A vacant strontium site in BaSr₂GaO₄F (I4/mcm) was studied in r2SCAN with HSE06 band edges (remark: further charges may be stable), where its emission FWHM at 300 K for electron capture in charge state -1 equals 0.70 eV. Bi₂OS₂(401̄) surface (C2/m) (outermost layer half a plane of Bi, subsurface S (out of OS), O (out of OS), half a plane of Bi and S) was studied in r2SCAN+rVV10, where its surface energy per unit area equals 0.42 J m⁻². Within r2SCAN, Ba₃W₂O₉(011̄2) surface (R3̄c) (outermost layer O, subsurface BaO) is found to have an outward relaxation of surface O atoms relative to the slab center of -0.02 Å. Within r2SCAN+rVV10, C₂₆H₃₆Cd₂N₂S₆(1̄11) surface (P1̄) (outermost layer H (out of HS), subsurface H, C (out of CH), half a plane of H, H (out of CH), H₂S, C, S (out of HS) and CdNH₂) is found to have a surface energy per unit area of 0.19 J m⁻². ordered W₀.₅Mo₀.₅S₂ (P6̄m2) was studied in r2SCAN+rVV10, where its ΔE_hull equals 0.0 meV per atom, its atomization energy per atom equals 5.40 eV per atom, its crystallographic density D_x equals 6.24 g/cm^3 and its formation energy per atom including spin-orbit coupling equals -0.941 eV per atom. A vacant selenium site in MgCdZn₂Se₄ (I4̄2m) (in the growth environment that most promotes this defect) was studied in r2SCAN+rVV10 with HSE06 band edges, where its E_f(q = +2, E_F = E_VBM) equals -0.33 eV, its E_f(q = +1, E_F = E_VBM) equals 1.03 eV, its E_f(q = 0, E_F = E_VBM) equals 1.97 eV, its E_f(q = -1, E_F = E_VBM) equals 4.67 eV and its E_f(q = -2, E_F = E_VBM) equals 7.16 eV. Nitrogen replacing arsenic in BaGa₂As₂ (P2₁/c) (4e site at (0.29, 0.11, 0.97), most favorable growth conditions for the defect) was studied in r2SCAN+rVV10 with HSE06 band edges (remark: further charges may be stable), where its formation energy with the Fermi level at midgap equals 1.50 eV. MgHfN₂ (R3̄m) was studied in r2SCAN, where its ΔE_hull equals 13 meV per atom, its atomization energy per atom equals 6.08 eV per atom, its crystallographic density D_x equals 8.54 g/cm^3 and its formation energy per atom including spin-orbit coupling equals -1.665 eV per atom. As on S's site in LaS2 (Pnma) (site 4c at 0.39 0.25 0.14, in the growth that favours it most) was studied in r2SCAN with HSE06 band edges (remark: further charges may be stable), where its E_f(q = +1, E_F = E_VBM) equals 0.77 eV and its E_f(q = -1, E_F = E_VBM) equals 1.53 eV. Silicon replacing nitrogen in PtN₂S₂ (C2/m) was studied in r2SCAN+rVV10 with HSE06 band edges, where its photoluminescence linewidth at 300 K for recombination of a valence-band hole with the defect in charge state -1 equals 0.34 eV. Within HSE06, the (110) surface of Ag2GaBSe4 (I-4) (ending in Se over AgGa, from the bulk band edges) is found to have a valence band maximum below the vacuum level of 5.94 eV. S on O's site in moganite (SiO2) (C2/c) (site 8f at 0.11 0.16 0.93) was studied in r2SCAN with HSE06 band edges (remark: further charges may be stable), where its (0/+) defect level above the top of the valence band equals 1.74 eV and its (0/+) defect level below the bottom of the conduction band equals 6.03 eV.